DFT results

Nb<sub>2</sub>Ni<sub>7</sub> in C2/m by r²SCAN+rVV10 (remark: doubtful: it includes the strain energy of another functional's geometry) -> formation energy -0.2 eV/atom
AgAuCuSn in P2<sub>1</sub>/m by PET-OMAD-S (machine-learned potential) -> formation energy 0.0 eV/atom